Calculated properties

Calculations on SnPbSi (P-3m1) with MACE-MPA-0 (machine-learned potential) yield a lowest zone-center optical phonon frequency (negative if imaginary) of 23.07 1/cm.
Calculations on Sb2SnSe5 (P1) with SevenNet-l3i5+D3(BJ) (machine-learned potential) yield a lowest zone-center optical phonon frequency (negative if imaginary) of 20.18 1/cm.
Calculations on GeC2N4 (Pn-3m) (in the unit cell of SiC2N4) with HSE06 yield a lowest zone-center optical phonon frequency (negative if imaginary) of -290.0 1/cm.
With r2SCAN, we obtain for cristobalite-type aluminium phosphate (I-4) (+0.75% axial strain in the [100] direction) a lowest zone-center optical phonon frequency (negative if imaginary) of 117.5 1/cm.
With PET-OMAD-S (machine-learned potential), we obtain for Ga3AlN2P2 (Cmm2) a lowest zone-center optical phonon frequency (negative if imaginary) of 121.9 1/cm.
Calculations on RbOsF6 (R-3) (in the unit cell of KOsF6) with SevenNet-0 (machine-learned potential) yield a lowest zone-center optical phonon frequency (negative if imaginary) of 70.64 1/cm.
Calculations on hexagonal gallium(II) sulfide (+3% axial strain in the [11-20] direction) with rVV10 yield a lowest zone-center optical phonon frequency (negative if imaginary) of 22.74 1/cm.
With PBEsol, we obtain for Li3YSc2S3Te3 (P31m) (+0.8% equibiaxial strain in (10-10)) a lowest zone-center optical phonon frequency (negative if imaginary) of 59.75 1/cm.